r2SCAN on r2SCAN+rVV10 geometries predicts that a surface N atom (bonded to 2 H and Si, and to Hf of the adsorbate; 0.1 Å above the adsorbate-free surface's top heavy atom) beside intact adsorbed Hf(OMe)4 on amorphous Si₃N₄ (NH₂: 4.3 nm⁻², NH: 4.3 nm⁻²) (adsorbate coverage of 0.86 per nm²) (remark: one small patch, and a learned potential made the glass; the surface is metastable, as it has a lower form) has a ground-state partial charge on N from Bader analysis of -1.62 e and a final-state partial charge on N from Bader analysis, including the charge of the core hole of -1.42 e. HISS predicts that an interface-adjacent H interstitial at the coherent Al₀.₂₅Ga₀.₇₅N/GaN(0001) heterointerface (2.7 Å into the GaN from interface 1, the Ga face, (0001), of GaN against Al0.25Ga0.75N, bonded to 1 Ga + 1 N at charge +1, bonded to 3 Ga at charge -1) (remark: one site in one model; shallow levels aren't counted) has a stable defect charge at E_F − E_V = 0, with E_V that of GaN of 1 e and a most stable defect charge when the Fermi energy is at the bottom of the GaN conduction band of -1 e. r2SCAN+rVV10 gives the etch step (*Si)2Si(OH)2 + HF(g) → (*Si)SiF(OH)2 + *SiH (HF breaking the Si-Si back bond; once the site has reacted with 1 H2O) on Si(100)-(2×1):H with one H on each dimer atom (1.18 nm² surface cell) a ZPE correction to the activation energy from the adsorbed state of -0.13 eV, a ΔZPE‡ (separated reactants → TS) of -0.04 eV, a change in zero-point energy on adsorption, before reaction of 0.09 eV and a ΔE_ZPE for the reaction, from isolated reactants to product of 0.03 eV. r2SCAN predicts that a Ga atom (bonded to 4 O; 3.83 Å from the defect) at an O vacancy (charge +2; the missing O was bonded to 1 Ga and 2 Zn; nearest metals Zn at 2.2 Å, Ga at 2.3 Å, Zn at 2.5 Å, Zn at 3.1 Å and Ga at 3.7 Å) in underdense amorphous InGaZnO₄ of density 5.53 g/cm³ (remark: such values missed their lab check; a learned potential made the glass) has a ⁷¹Ga C_Q of 11.0 MHz and an EFG asymmetry parameter η of 0.12. HSE06 predicts that a defect pair of the vacancy and the hydrogen interstitial (V_Ge–Hᵢ) in diamond-cubic germanium (total magnetization (μB): 1 for q = -2, 0 for q = -3) (remark: less sure for a partly filled level) has a mass-weighted atomic displacement between the relaxed -2 and -3 charge states of 1.56 amu^½ Å and a maximum ionic displacement between the -2 and -3 charge states of 0.06 angstrom. rev-vdW-DF2//r2SCAN+rVV10 predicts that the etch step CF4(g) → CF3 (on 1 O) + F (on 1 Hf) (CF4 breaking its C-F bond) on bare monoclinic HfO2(-111) (1.31 nm² cell) (remark: not checked against measurements) has an adsorption energy of the reactant in the initial state, negative when bound of -0.25 eV and an energy of the product relative to the separated reactants of -1.89 eV. r2SCAN predicts that polar orthorhombic (Pca21) Hf0.5Zr0.5O2 with Sr on 6.25% of the cation sites and compensating vacancies on 3.12% of the O sites (stress-free, one quasi-random Hf15Zr15Sr2O62 cell, single domain, axis 1 the long one and 3 along the polarization as counted from fluorite) (remark: not checked against measurements) has a stiffness matrix element C11 of 337 GPa, a stiffness matrix element C22 of 348 GPa, a stiffness matrix element C33 of 356 GPa, a stiffness matrix element C23 of 115 GPa, a stiffness matrix element C13 of 105 GPa and a stiffness matrix element C12 of 130 GPa. TASK on r2SCAN+rVV10 geometries gives Nb-doped 2H-WS₂ (P63/mmc) with 2% of W sites substituted (3.7×10²⁰ cm⁻³) (layered crystal in bulk form, neutral dopant superlattice, r2SCAN+rVV10 cell parameters of the undoped host, SOC excluded) (remark: not checked against measurements) a dopant scattering strength for holes 0.34 eV from the band edge at scattering vector 0.46 Å⁻¹, as rms matrix element times cell volume of 120 eV Å³. binary-encounter-Bethe (BEB) theory on Hartree-Fock orbitals with an ωB97M-V threshold predicts that gaseous GaCpMe (name: (cyclopentadienyl)(methyl)gallium) (remark: not checked against measurements) has a peak value of the total electron ionisation cross-section Q_ion of 17.3 Å² and an electron energy at which the ionization cross section peaks of 71 eV. r2SCAN on HSE06 geometries predicts that a boron-vacancy complex (B_C–V_C) in diamond (carbon) (charge 0, spin 1/2, about Cs symmetry, nucleus: C with 4 C at 1.50 to 1.56 Å, 1.5 Å from the atom with the most spin, mean of 2 alike) (remark: may be spin-contaminated; in a test radical the isotropic part was over 25% off the all-electron value) has a ¹³C isotropic hyperfine parameter a_iso of -15.6 MHz and a ¹³C anisotropic hyperfine parameter b (A∥ = a + 2b) of 1.18 MHz. HSE06-D3(BJ)//r2SCAN+rVV10 with a CCSD(T) cluster correction gives the reaction Br* + H* → HBr(g) (recombinative desorption) at two neighbouring rebonded atoms at a step's foot (Si-Br and Ge-H) on otherwise Cl-passivated Si(001)-2×1 surface with rebonded SB steps (4.73 nm² surface cell) (remark: not checked against measurements) a reaction energy, final state = products on the surface before desorption of 2.38 eV. PBEsol on rescaled r2SCAN geometries gives interstitial B paired with W substituting for Cu in cubic copper (Cu) [#225] (periodic simulation cell of 108 sites) (remark: not checked against measurements; the lone B has another site of nearly the same energy) an E_bind for the most energetically favourable geometry found (positive if bound) of 0.524 eV. r2SCAN predicts that an O atom (neighbours Ga at 1.86 Å (which has 5 O), Ga at 1.89 Å (3 O), Ga at 1.99 Å (5 O); 3.02 Å from the defect) at an O vacancy (charge +1; the missing O was bonded to 3 Ga; nearest metals Ga at 1.9 Å, Ga at 2.0 Å, Ga at 2.5 Å, In at 3.2 Å and Ga at 3.3 Å) in amorphous ternary oxide containing indium and gallium in a mole ratio of 1 to 2 (remark: a learned potential made the glass; it may ionize in a larger cell; this form is never the stable one in HSE06) has a l = 0 component of the spin population in the atom's PAW augmentation sphere of 0.007 electrons and a l = 1 projected spin population in the atom's PAW augmentation sphere of 0.051 electrons. ωB97M-V//r2SCAN+rVV10 gives the reaction (O)2Hf(NEtMe)2* + H2O → (O)2Hf(NEtMe)(OH)* + HNEtMe (co-reactant's ligand exchange; following O-H* + Hf(NEtMe)4 → O-Hf(NEtMe)3* + HNEtMe and then O-H* + O-Hf(NEtMe)3* → (O)2Hf(NEtMe)2* + HNEtMe; the grafted Hf is bonded to two O of the surface) on amorphous SiO₂ with 4.1 OH/nm² (1.45 nm² surface cell) (remark: not checked against measurements; one patch of a glass that a learned potential made; the reference surface relaxed to a lower form) a ΔE_ads before reaction (negative if bound) of -0.87 eV, a reaction energy with both reactants and products at infinite separation of -0.20 eV, an overall reaction energy at the best site found, separated reactants to separated products of -0.40 eV, a reaction energy from separated reactants to adsorbed products, before desorption of -1.43 eV and a desorption energy of the volatile product of 1.23 eV. LAK on r2SCAN geometries predicts that an H atom (neighbours Zn at 1.70 Å (which has 3 O), In at 2.03 Å (5 O); nearest O at 2.49 and 2.59 Å; H at 1.84 Å) at an O vacancy holding two H (charge +1; as two H on metals; the missing O was bonded to 2 In and 2 Zn; nearest metals Zn at 1.8 Å, Zn at 2.4 Å, In at 2.5 Å, In at 2.6 Å and Zn at 2.7 Å) in amorphous ternary oxide containing indium and zinc in a mole ratio of 1 to 3 (remark: a learned potential made the glass; the structure isn't a minimum in HSE06; this form is never the stable one in HSE06) has an isotropic hyperfine constant A_iso of ¹H of 503 MHz, a ¹H hyperfine coupling tensor principal component (smallest in magnitude) of 499 MHz, a ¹H hyperfine interaction along the principal axis of second-strongest coupling of 503 MHz and a largest-magnitude principal value of the ¹H hyperfine tensor of 506 MHz. r2SCAN gives an O atom (bonded to 4 Zn; 2.31 Å from the defect) at interstitial H (charge +1; as a hydroxyl; nearest metals Zn at 2.3 Å, Zn at 2.4 Å, Zn at 2.5 Å, Zn at 2.7 Å and Zn at 2.7 Å) in amorphous Ga-Zn oxide (Ga:Zn = 1:5) (remark: such values missed their lab check; a learned potential made the glass; includes a lasting rearrangement of the glass) an oxygen-17 quadrupolar coupling C_Q of -2.00 MHz and an EFG asymmetry parameter η of 0.80. HSE06 on r2SCAN+rVV10 geometries predicts that tetragonal (P42/nmc) HfO2 with Si on 6.25% of the cation sites and uncompensated vacancies on 3.12% of the O sites (stress-free, one quasi-random Hf30Si2O62 cell) (remark: not checked against measurements) has a highest occupied state relative to that of the ferroelectric Pca2_1 phase (anion alignment) of 0.00 eV and a CBM relative to the polar Pca21 phase's CBM, anion-aligned of -0.37 eV. r2SCAN+rVV10//rev-vdW-DF2 predicts that BHBr₂ on W(110) (remark: the same calculation in rev-vdW-DF2 missed its lab check; some starts fell apart, so it may be short-lived) has a binding energy to the surface (negative if bound) of -3.16 eV and a formation energy referenced to gas-phase HBr, BH₃ and H₂ of -4.72 eV. LAK with a full core hole on r2SCAN geometries predicts that an O atom (neighbours In at 2.08 Å (which has 5 O), In at 2.11 Å (5 O), In at 2.11 Å (6 O)) in a-In–Ga–Zn–O with cation ratio In:Ga:Zn = 2:1:2 (quenched, defect-free, sample ID 2, 1 eV broadening applied, energy calibrant: measured ZnO peak) (remark: not checked against measurements; a learned potential made the glass) has an O K-edge absorption intensity at the top of peak 1 of 3 (as a cross section) of 1.00 Mb, an oxygen K-edge photoabsorption cross section at peak 2 of 3 of 0.65 Mb and an O K-edge XAS peak height (absolute cross section, 3rd of 3 peaks) of 0.71 Mb. HSE06 gives a Hf atom (bonded to 6 O at 2.03 to 2.25 Å; 1.1 Å into the amorphous HfO2 from the interface) in a stack of non-crystalline HfO₂ layer over a non-crystalline InGa₃Zn₂O₈ underlayer (remark: one small model of the interface) an IAO atomic charge of hafnium in the electronic ground state of 1.57 e. ωB97M-V//ωB97X-D3(BJ) predicts that the gas-phase dissociation HfH2Cl⁻ → HfH2 + Cl⁻ (remark: not checked against measurements; spin-contaminated) has a ΔE_diss(0 K) of 2.59 eV. PBEsol predicts that a single Cu adatom on a single pseudomorphic layer of Pd on Ru(0001) (remark: not checked against measurements; the added element's arrangement is assumed) has a hopping barrier along the easiest diffusion direction of 0.102 eV. RPBE//rev-vdW-DF2 gives a (101̄2)-oriented surface of hexagonal WAl₅ [#182] (outer planes as cut: Al2/Al2/AlW/Al2 at depths of 0.0/0.5/1.0/1.5 Å) (remark: not checked against measurements) a work function Φ of 4.17 eV. r2SCAN (VASP) predicts that B on Si's site at the triple Shockley stacking fault (5,3) on (0001) in SiC [P63mc] (4H polytype, Zhdanov numbers counted towards the Si face, charge -1) has a Q_Bader(B), site nearest the fault plane of 1.8 e, a minimum B–C separation for the site nearest the fault plane of 1.765 angstrom, a distance of the B atom from its nominal position when occupying the site nearest the fault plane of 0.00 angstrom, a Bader charge on B in the bulk-like region far from the fault of 1.8 e, a d_min(B–C) far from the fault of 1.766 angstrom and an off-center displacement of B far from the fault of 0.00 angstrom. rev-vdW-DF2 with HSE06 band edges predicts that a substitutional gallium impurity at the hafnium site (Ga_Hf) in monoclinic ordered Hf₀.₅Zr₀.₅O₂ [#4] (atomically ordered alloy, each species in equilibrium with its pure elemental phase) (remark: not checked against measurements) has a defect formation enthalpy with the Fermi energy at midgap of 5.89 eV and an energetically most favorable charge state, Fermi level halfway between VBM and CBM of -1 e. optB88-vdW//r2SCAN+rVV10 predicts that (1-ethyl-1,4-cyclohexadiene)(ethylbenzene)ruthenium adsorbed on a full inhibitor layer of acetylacetone (enol) (bound by Hacac → C5H7O2* + ½ H2; 3.4 per nm²) on clean TiN(100) surface (1.78 nm² supercell) (remark: not checked against measurements) has a molecular ΔE_ads (negative for binding) of -0.89 eV. ωB97M-V//ωB97X-D3(BJ) gives the gas-phase dissociation Mn(MeCp)(CO)2⁺ → Mn(CO)2 + MeCp⁺ (remark: not checked against measurements; a ground state's spin is unsure) a ΔE_diss(0 K) of 5.26 eV. PBEsol + Boltzmann transport with a constant mean free path gives orthorhombic CaPtIn [#62] (r²SCAN meta-GGA geometry, axes labelled c, a, b from longest to shortest) (remark: not checked against measurements) a Δρ_⊥/ρ_0 (orbital, averaged over three axes, Bλ = 100 T·nm) of 3.0 %, a Δρ_⊥/ρ_0 (orbital, averaged over three axes, Bλ = 1000 T·nm) of 59 %, a longitudinal orbital MR (three-axis average, field × mean free path = 100 T nm) of 1.5 % and a longitudinal orbital MR (three-axis average, field × mean free path = 1000 T nm) of 24 %. PBE0-D3(BJ)//ωB97X-D3(BJ) gives gaseous SnBr⁻ (triplet, anion of: tin monobromide) (remark: the singlet is spin-contaminated, so the true gap is probably about twice this) an E_el(S = 0) − E_el(S = 1) of 0.23 eV. PBEsol predicts that perovskite-type SrTiO₃ (relaxed to zero stress, R3c symmetry, referred to the pseudocubic cell with a ≤ b ≤ c) (remark: not checked against measurements; functionals disagree on whether it's polar; the soft mode is very sensitive to the pseudopotentials; the cell is polar, so this may be a frozen ferroelectric's response; its symmetry isn't settled; omits the quantum motion that keeps real SrTiO3 non-polar) has an ionic polarisation (point-charge model, formal valences) of 13.5 μC/cm². ωB97M-V without VV10//ωB97X-D3(BJ) gives gaseous BiI (name: bismuth monoiodide) a permanent dipole moment of 2.32 D. ωB97M-V/SMD//B3LYP-D4 with 12 explicit outer waters gives [MoO₂(C₂HO₄)₂(H₂O)₂] = [MoO₂(C₂H₂O₄)(C₂O₄)(OH)]⁻ + H₂O + H⁺ in water (ligand, in any protonation state: oxalate) (remark: this method missed its lab check; the method's mean absolute error on like measurements is 1.6 log units; a species often fell apart among outer waters) a pKa (25 °C) of -6.4 and a standard reaction free energy ΔG° at 25 °C of -36.7 kJ/mol.